Crystal  Theory  Remark  Segregation energy of the defect from the NiAl lattice interior (negative = trapped at the boundary) [eV]
Σ3 (111)[1-10] symmetric tilt grain-boundary diffusion of the substitutional P–vacancy pair, vacancy on Ni sites, in CsCl-type NiAl  RPBE  not checked against measurements  -1.34